kyawthuite (bismuth antimonate), Si_Sb center / r²SCAN with HSE06 band edges / ZPL energy for electron capture by the 0 charge state 3.05 eV / relaxation energy for electron capture in charge state 0 1.12 eV / mean phonon energy ħω for electron capture at q = 0 54 meV / Huang–Rhys factor (lower bound) for electron capture in the 0 charge state 20.9 / classical electron capture barrier ΔEb (initial charge 0) 0.82 eV / PL band maximum ħω_max for radiative capture of a CBM electron in charge state 0 1.93 eV
CrSnO₄ (chromium tin oxide) (P2₁/c), (010) slab, O-terminated, with O and CrSn beneath / r2SCAN / computed electronic band gap of the surface 0.00 eV
gallium vanadate (C2/m), Co_Ga center / HSE06 / E(3+/+) - E_VBM 0.28 eV / E_CBM - E(3+/+) 3.43 eV / E(+/0) - E_VBM 0.87 eV / donor ionization energy (+/0) 2.84 eV / acceptor ionization energy (0/-) 2.00 eV / E_CBM - E(0/-) 1.71 eV
Cd₂SiAs₄ (Pnma), Ge_As center, 4c site (0.11, 0.25, 0.43), most favorable growth conditions for this defect / r²SCAN with HSE06 band edges / E_f(q = 0, EF = E_VBM) 0.81 eV / E_f(q = -1, EF = E_VBM) 0.83 eV
Ba2Cu2Cd2S5 (C2/m), self-trapped hole / r2SCAN (remark: no self-trapped carrier was found) / self-trapping energy 0.00 eV
Na₁₄Cd₂O₉ (sodium cadmium oxide) (P3̄), F_O center, 1a site at x = 0, y = 0, z = 0, growth conditions giving the lowest defect formation energy / r²SCAN with HSE06 band edges / E_f(q = +1, EF = E_VBM) -1.59 eV / E_f(q = 0, EF = E_VBM) 1.21 eV
SrAgBi intermetallic (P6₃/mmc), (101̄0) slab, terminated by Ag (out of AgBi), with Bi (out of AgBi) and 2 Sr beneath / r²SCAN+rVV10 / surface energy per unit area 0.8 J m⁻²
orthorhombic silver aluminate, Agᵢ center, in equilibrium with the host's decomposition products / r²SCAN with HSE06 band edges / defect formation enthalpy with the Fermi energy at midgap 1.67 eV
Pd₅AgP (palladium silver phosphide) (P4/mmm), (101) slab, Pd-terminated, with Pd and AgP beneath / r2SCAN / work function 4.5 eV
Cu₂SiO₃ (100) surface (Imm2), Cu₂SiO₃-terminated, with Cu₂SiO₃ beneath, from the bulk band edges / HSE06 / valence band maximum below the vacuum level 7.0 eV
monoclinic HfO2 (P21/c), N on O's site next to Sn on Hf's site / r2SCAN (remark: some electrons of N_O–Sn_Hf(-3) may be the host's own) / E(-/3-) - E_VBM 4.28 eV
BiPCl (C2/m) / r²SCAN+rVV10 / nearest-neighbour P–P distance 2.15 Å / shortest Bi–P distance 2.75 Å / shortest Bi–Cl distance 2.93 Å
Ta₃GeN (130) surface (Cmcm), Ge-terminated, with Ta beneath / r2SCAN / work function 4.0 eV
InSiTe3 (P-31m), (10-13) surface, ending in Te over Te, SiTe, In, Te and Te / r²SCAN+rVV10 / vertical relaxation of surface tellurium (negative towards the centre of the slab) -0.14 Å
monoclinic zirconia, C_O–C_O complex / HSE06 (remark: a level of C_O–C_O may be missing) / E(0/2-) - E_VBM 4.08 eV / E_CBM - E(0/2-) 1.12 eV / E(2-/4-) - E_VBM 4.57 eV / E_CBM - E(2-/4-) 0.63 eV
PtCu₂Zn intermetallic (P4/mmm), (001) slab, PtZn-terminated, with 2 Cu beneath / r2SCAN / work function 4.8 eV